formula & space group & system & theory & remark & result & experiment \\
\hline
TiCr2MnO8 & Cm & - & HSE03 & - & calculated band gap 1.30 eV & - \\
Ge$_{4}$HfTi$_{4}$Zr$_{3}$ & Amm2, No. 38 & -1.2% isotropic strain within the (010) plane & GGA-PBEsol & - & calculated band gap 0.00 eV & - \\
Fe$_{6}$NiPt$_{5}$ & Immm, No. 71 & +2% isotropic strain within the (100) plane & GGA-PBEsol & - & distance from platinum to the furthest atom in its first coordination sphere 2.782 Å; out-of-plane strain ε$_{⊥}$ for the (100) orientation -2.462 % & - \\
Be$_{2}$S$_{4}$Se$_{3}$Zn$_{5}$ & R3m, No. 160 & - & PET-MAD-S 1.6 (machine-learned potential) & - & c$_{44}$ 34.09 GPa; Poisson's ratio from the Hill-averaged bulk and shear moduli 0.280; polycrystalline P-wave velocity 5.312 km s⁻¹; v$_{t}$ (polycrystal) 2.937 km s⁻¹; Debye temperature (elastic) 362.7 K & - \\
NbPb$_{4}$Rh$_{6}$Ti & Cmmm, No. 65 & - & PET-MAD-S 1.6 (machine-learned potential) & doubtful: it relaxed to a cell whose proportions differ from the given one's by over 8% & mean atomic volume 17.9 Å³ per atom & - \\
Al6PSb5 & Pmmm & at 3 GPa & HSE & - & electronic DOS in a window of about ±0.4 eV centered on the Fermi energy 0.389 states/eV per atom & - \\
N & P2$_{1}$, No. 4 & external pressure of 1 GPa & HSE06+D3 & - & mean atomic volume 18.2 Å³ per atom & - \\
YScCu2Te4 & P2/m & - & GW (G0W0@HSE06) & - & calculated minimum direct band gap 1.416 eV; median ħω of optical transitions 4.156 eV & - \\
Br$_{8}$Pd$_{4}$SeTe$_{3}$ & Cm, No. 8 & lattice parameters set to Pd$_{4}$Te$_{3}$SeI$_{8}$ values & r2SCAN+D3(BJ) & - & electron effective mass m* 1.31 m₀ & - \\
Ta3Au5 & P4/mmm & - & r²SCAN & - & spectral reflectance at 589 nm 53.24 %; index of refraction at 589 nm 3.773; Im(ñ) at 589 nm 3.081; index of refraction at 193 nm 1.561; Im(ñ) at 193 nm 2.176 & - \\
TaMo6Cr & C2/m & Cmmm order & r2SCAN+rVV10 & - & electronic DOS in a window of about ±0.4 eV centered on the Fermi energy 0.545 states/eV per atom & - \\
CoFeMnPd & I$\bar{4}$m2, No. 119 & - & GGA-PBEsol & - & magnetization M 0.15 μB/atom & - \\
Cd$_{4}$Mg$_{3}$Se$_{7}$ & R3m, No. 160 & lattice parameters set to Mg$_{3}$Zn$_{4}$Se$_{7}$ values & HLE16 & - & electron effective mass m* 0.28 m₀ & - \\
BaCuLaS$_{2}$Se & Cmcm, No. 63 & +1.5% isotropic strain within the (100) plane & GGA-PBEsol & - & mean atomic volume 26.2 Å³ per atom & - \\
W5Mo3 & P4/mmm & - & EAM (force field) & - & B$_{0}$ 290 GPa & - \\
AsIn$_{2}$Sb & Pmn2$_{1}$, No. 31 & - & mBEEF & doubtful: it includes the strain energy of another functional's geometry & E − E(Pmc21 ordering) 3.357 meV per atom & - \\
1T-NbSe$_{2}$ & - & uniaxial strain ∥ [11$\bar{2}$0]: -1.2% & GFN1-xTB (tight binding) & - & electronic DOS in a window of about ±0.2 eV centered on the Fermi energy 1.197 states/eV per atom; average band velocity magnitude at E$_{F}$ 2.105 10⁵ m/s; elastic strain energy 0.252 meV per atom; longitudinal stress in uniaxial tension (+) or compression (−) -0.544 GPa & - \\
post-perovskite Fe$_{2}$O$_{3}$ & - & - & GGA-PBEsol & - & magnetization M 1.19 μB/atom & Fe2O3 (maghemite): saturation moment per atom = 0.476 μB (powder) \\
S$_{2}$Zr & R$\bar{3}$m, No. 166 & - & LDA & - & c$_{33}$ 41.98 GPa; c$_{44}$ 2.82 GPa; Poisson's ratio from the Hill-averaged bulk and shear moduli 0.298 & - \\
Mn$_{4}$TiW & P$\bar{3}$m1, No. 164 & - & HSE & - & calculated band gap 0.00 eV & - \\
ScSe$_{4}$Tl$_{2}$Y & P2/m, No. 10 & - & TASK & doubtful & electron effective mass m* 1.00 m₀ & - \\
Ba$_{3}$N$_{3}$W & Cmcm, No. 63 & - & MACE-MPA-0 (machine-learned potential) & - & mean atomic volume 23.1 Å³ per atom & - \\
ScSbS2 & C2/c & - & GGA-PBEsol & - & electronic DOS in a window of about ±0.2 eV centered on the Fermi energy 0.163 states/eV per atom & - \\
CaLaIrZn & Amm2 & - & TM & doubtful: it includes the strain energy of another functional's geometry & ΔE$_{f}$ -0.35 eV per atom & - \\